Calculated properties

crystal; space group; case; functional; remark; result
Co₂CuAl₂(110) slab; I4/mmm; 6.0 Å film; r²SCAN; -; net magnetic moment μ 0.58 μB/atom
NaCoNi₂O₆; C2/m; -; TASK; doubtful; directional harmonic mean hole mass ⟨1/m_h*⟩⁻¹ 6.662 m_0
Mo₄RuRh₇Co₄; Fmm2; -; HSE; -; calculated band gap E_g 0.00 eV
TiNb₇(100) slab; I4/mmm; 6.9 Å film; r²SCAN; -; vacuum work function 4.69 eV
LaPtAu₃; Imm2; -; HSE; -; formation enthalpy -0.60 eV/atom
SrTiF6; R-3m; (11-20) surface, 7.2 Å film; HSE; -; "average nearest-neighbor distance 1.951 Å; slab thickness d between the centres of the outermost atoms 6.293 Å; shortest nearest-neighbor distance 1.806 Å"
Rb₂Ag₄S₃; C2/m; As_{S} defect (site 2 of 3), 1 in 12; LDA; doubtful: it includes the strain energy of another functional's geometry; energy of substitution 1.93 eV
W2TiSi2C5; P3m1; Ga substituting for Si (site 2 of 2), 1 in 8; TM; -; density of states N(E) averaged over approximately E_F ± 0.4 eV 0.377 states/eV per atom
RuNi2Ga3; P4/mmm; (110) surface, 8.5 Å film; r²SCAN; -; surface energy 1.36 J/m²
Y₂Rh₂Zn(100) slab; Immm; 10.2 Å film; vdW-DF-cx; -; vacuum work function 3.60 eV
Sr₂MgIn₂; P4/mbm; -; HSE; -; calculated band gap E_g 0.00 eV
Pt₅SSe₄Te₅; P3m1; -; MGGAC; -; density of states N(E) averaged over approximately E_F ± 0.4 eV 0.321 states/eV per atom
Fe₇Ni₂(0001) slab; P-3m1; 14.6 Å film; r²SCAN; -; net magnetic moment μ 2.41 μB/atom
TiNb2Mn3; P4/mmm; (110) surface, 8.5 Å film; r²SCAN; doubtful; "density of states N(E) averaged over approximately E_F ± 0.2 eV 0.675 states/eV per atom; spin polarization around the Fermi energy -43.04 %; maximum local spin moment 2.890 μ_B"
Ca₃ZnAl₃Ge₂(10-10) slab; P-62m; 6.0 Å film; BEEF-vdW; -; density of states N(E) averaged over approximately E_F ± 0.2 eV 0.915 states/eV per atom
TlSe-type KInS₂(100) slab; -; 15.4 Å film; HSE; -; calculated min. direct gap 3.360 eV
Sc₁₀Sn₃Sb₃; P31m; -; LDA; -; density of states N(E) averaged over approximately E_F ± 0.4 eV 0.875 states/eV per atom
CaMg₂PBi(11-20) slab; P3m1; 8.9 Å film; HSE; -; calculated band gap E_g 1.39 eV
WMo8Pt3; P2/m; neutral Pt-on-Mo antisite (site 5 of 5), 24-atom cell; r²SCAN; -; "average displacement of first-nearest-neighbor atoms away from the defect site -0.006 Å; largest displacement of a host atom 0.075 Å"
AgCuHgSnTe₄; I-4; neutral V_{Sn} defect, 32-atom cell; HSEsol; doubtful; M_tot per cell 2 μ_B
Nb₂CN; P3m1; neutral V_{C} defect (site 2 of 2), 32-atom cell, from the pure elements; HSE; doubtful: it includes the strain energy of another functional's geometry; E_f 1.05 eV
Li₂ZnSiSeSTe₂; P1; -; r²SCAN; -; "VRH shear modulus G 17.77 GPa; modulus of elasticity (Hill average) 46.16 GPa; ω_max(Γ) of the simulation cell 474.5 cm^-1; enthalpy of mixing ΔH_mix from the C2 end members Li₂ZnSiSe₂Te₂ and Li₂ZnSiS₂Te₂ 1.483 meV atom⁻¹; Poisson's ratio (Voigt–Reuss–Hill average) 0.298; speed of sound (longitudinal, polycrystalline) 3.922 km/s"
LaIrZn; Pnma; neutral V_{La} defect, 24-atom cell; GGA-PBEsol; -; density of states N(E) averaged over approximately E_F ± 0.4 eV 0.466 states/eV per atom
AgSnBi; F-43m; -; PET-OMAD-S (machine-learned potential); -; "second-order elastic constant C11 71.41 GPa; second-order elastic constant C12 48.21 GPa; second-order elastic constant C44 -4.74 GPa"